DFT results

compound & space group & case & method & remark & energy relative to the FM-initialized state [meV per Mn atom] \\
\hline
WMnMg2O6 & P21/c, #14 & magnetic moments reversed on every other (001) plane & N12-SX & doubtful: it includes the strain energy of another functional's geometry & -6.54 \\
GaAu3Mn & P21/m, #11 & non-spin-polarized & DFT-LDA & doubtful: it includes the strain energy of another functional's geometry & 1328 \\
Mn2Ba3S6 & I4/mmm, #139 & non-spin-polarized & r²SCAN & doubtful: it includes the strain energy of another functional's geometry & 2378 \\
BiPd12Mn2Sb & I4/mmm, #139 & magnetic moments reversed on every other (101) plane & revTPSS & doubtful: it includes the strain energy of another functional's geometry & 35.92 \\
MnGe2 & P4/mmm, #123 & magnetic moments reversed on every other (001) plane & TM & doubtful: it includes the strain energy of another functional's geometry & -4.60 \\
MnNa2TeO6 & R3, #146 & non-spin-polarized & r²SCAN & - & 2474 \\
MnGeSe4 & P2/m, #10 & magnetic moments reversed on every other (010) plane & r²SCAN+rVV10 & doubtful: it includes the strain energy of another functional's geometry & 64.06 \\
GaMnGe & P4/nmm, #129 & non-spin-polarized & LAK & doubtful: it includes the strain energy of another functional's geometry & 1063 \\
Mn2LaGeSi & I4mm, #107 & magnetic moments reversed on every other (110) plane & mBEEF & doubtful: it includes the strain energy of another functional's geometry & -51.37 \\
MnPd11 & Immm & no spin & mBEEF & doubtful: it includes the strain energy of another functional's geometry & 2870 \\
Mn4GaAl3 & Pmmm & no spin & r²SCAN+rVV10 & doubtful: it includes the strain energy of another functional's geometry & 957.1 \\
MnCa2Se3 & Cmcm, #63 & non-spin-polarized & GGA-PBEsol & - & 1231 \\